DFT results

tetragonal CoPd<sub>2</sub>Pt<sub>2</sub>(101) slab (I4/mmm, #139), terminated by a half-occupied layer of Co over Pd / r²SCAN / out-of-plane displacement of outer cobalt atoms (positive away from the slab centre) -0.28 Å
BeP2 (C2/c), (001) surface, ending in BeP over 2 P / r²SCAN / out-of-plane displacement of outer phosphorus atoms (positive away from the slab centre) 0.03 Å / out-of-plane displacement of outer beryllium atoms (positive away from the slab centre) -0.30 Å
tetragonal YHfRh<sub>2</sub>(110) slab (P4/mmm, #123), terminated by YHfRh<sub>2</sub> over YHfRh<sub>2</sub> / r²SCAN / out-of-plane displacement of outer yttrium atoms (positive away from the slab centre) 0.34 Å / out-of-plane displacement of outer hafnium atoms (positive away from the slab centre) -0.06 Å / out-of-plane displacement of outer rhodium atoms (positive away from the slab centre) -0.19 Å
minrecordite (CaZn(CO<sub>3</sub>)<sub>2</sub>), (01-12) facet, terminated by a half-occupied layer of O over C, O, a half-occupied layer of O and CaZn / r²SCAN / out-of-plane displacement of outer oxygen atoms (positive away from the slab centre) -1.70 Å
orthorhombic CaInAlS<sub>4</sub>(001) slab (Cmcm, #63), terminated by a half-occupied layer of Ca over S / r²SCAN / out-of-plane displacement of outer calcium atoms (positive away from the slab centre) -0.31 Å
rhombohedral lithium hexafluorotantalate(11-26) slab (R-3, #148), terminated by a half-occupied layer of F over F, a half-occupied layer of F and LiTa / r²SCAN / out-of-plane displacement of outer fluorine atoms (positive away from the slab centre) 0.14 Å
YCu4Al8 (I4/mmm), (110) surface, ending in half a plane of YCu2 over 2 Al / r²SCAN / out-of-plane displacement of outer yttrium atoms (positive away from the slab centre) -0.17 Å / out-of-plane displacement of outer copper atoms (positive away from the slab centre) -0.32 Å
tetragonal DyCuSb<sub>2</sub>(101) slab (P4/nmm, #129), terminated by Sb over CuSb / r²SCAN / out-of-plane displacement of outer antimony atoms (positive away from the slab centre) -0.03 Å
orthorhombic Mg<sub>2</sub>CdZn<sub>2</sub>Se<sub>5</sub>(100) slab (Imm2, #44), terminated by Mg<sub>2</sub>CdZn<sub>2</sub>Se<sub>5</sub> over Mg<sub>2</sub>CdZn<sub>2</sub>Se<sub>5</sub> / r2SCAN+rVV10 / out-of-plane displacement of outer cadmium atoms (positive away from the slab centre) -0.45 Å / out-of-plane displacement of outer magnesium atoms (positive away from the slab centre) -0.38 Å / out-of-plane displacement of outer zinc atoms (positive away from the slab centre) -0.52 Å
arsenopyrite-type RuAsS(010) slab, terminated by AsS over 2 Ru / r²SCAN / out-of-plane displacement of outer sulfur atoms (positive away from the slab centre) 0.00 Å / out-of-plane displacement of outer arsenic atoms (positive away from the slab centre) -0.01 Å
monoclinic Ca<sub>2</sub>Pd<sub>2</sub>Sb(101) slab (C2/c, #15), terminated by Pd over Ca / r²SCAN / out-of-plane displacement of outer palladium atoms (positive away from the slab centre) -0.31 Å
monoclinic PbP<sub>7</sub>(100) slab (P2<sub>1</sub>/c, #14), terminated by P over P and Pb / r²SCAN / out-of-plane displacement of outer phosphorus atoms (positive away from the slab centre) -0.10 Å
monoclinic Ca<sub>3</sub>IrO<sub>6</sub>(10-1) slab (P2<sub>1</sub>/c, #14), terminated by O over O / r²SCAN / out-of-plane displacement of outer oxygen atoms (positive away from the slab centre) -0.10 Å
1:2 ordered perovskite barium magnesium niobium oxide(0001) slab, terminated by a half-occupied layer of Mg over BaO<sub>3</sub> / r²SCAN / out-of-plane displacement of outer magnesium atoms (positive away from the slab centre) -0.53 Å
RuO2 (Pa-3), (100) surface, ending in O over Ru / r²SCAN / out-of-plane displacement of outer oxygen atoms (positive away from the slab centre) -0.05 Å
monoclinic K<sub>2</sub>Co(CO<sub>3</sub>)<sub>2</sub>·4H<sub>2</sub>O(10-2) slab (P2<sub>1</sub>/c, #14), terminated by H over K / r2SCAN+U+rVV10 / out-of-plane displacement of outer hydrogen atoms (positive away from the slab centre) -0.22 Å